PBEsol predicts that a neutral Au vacancy (14-fold site) in BiZn2Au10 (P-1) (simulation box of 26 atoms) has a mean density of states in a window of roughly ±0.4 eV centred on EF of 0.341 states/eV per atom.